DFT results

When CaRu2As2 (I4/mmm) is calculated with r2SCAN+rVV10, the modulus of rigidity is 62 GPa and the Young's modulus is 157 GPa.
When Sr2CrO3 (Immm) is calculated with r2SCAN+U, the net spin moment is 0.00 μ_B/atom.